When BeCdSe2 (P-4m2) (+1% biaxial strain parallel to (001), zero out-of-plane strain) is calculated with HSE, the calculated smallest direct gap is 2.449 eV.
When Cs3Sc2AlSb3H3 (R3) is calculated with HSE, the calculated smallest direct gap is 2.295 eV, the Hill shear modulus is 9.68 GPa, the aggregate Young's modulus Y (VRH) is 25.39 GPa, the single-crystal elastic constant C11 is 45.92 GPa, the single-crystal elastic constant C12 is 24.40 GPa and the single-crystal elastic constant C13 is 12.78 GPa.
We ran optB88-vdW on Bi2O2S (Pnnm) (+1% uniaxial strain parallel to [001]) and found that its calculated smallest direct gap is 1.098 eV.
When CdAs2 (P4_32_12) is calculated with r2SCAN-L, the calculated smallest direct gap is 0.967 eV.
We ran r²SCAN on Ca2H2O2ClBr (P3m1) (with the lattice vectors of Pb2H2O2ClBr) and found that its calculated smallest direct gap is 4.739 eV.
We ran CAM-B3LYP on AuCuSb2Se4 (I-4) and found that its calculated smallest direct gap is 3.152 eV.
When NaPbTeF (P4/nmm) (at 6 GPa) is calculated with HSE, the calculated smallest direct gap is 2.090 eV.
When InB4P4Sb (I-4) (with the lattice vectors of GaB4P4Sb) is calculated with HSE, the calculated smallest direct gap is 2.182 eV.
We ran GGA-PBEsol on Ba6S5Te (C2/m) and found that its calculated smallest direct gap is 1.923 eV.
When MgCdZnO3 (P3m1) (+0.75% uniaxial strain parallel to [1-100]) is calculated with DD-r2SCANH, the calculated smallest direct gap is 2.298 eV.
We ran r²SCAN on Lu2ScInN4 (P4/mmm) and found that its calculated smallest direct gap is 0.421 eV.
When TiO2 (Pmmn) is calculated with DD-RSH-CAM+SOC, the calculated smallest direct gap is 6.199 eV. Experiment gives TiO2 (anatase, I41/amd) a smallest direct gap of 3.5 eV.